Calculated properties

Q: What does DFT-r2SCAN give for CdZn2Se3 in P3m1?
A: The cell length a is 4.097 Å and the unit cell dimension c is 20.38 Å.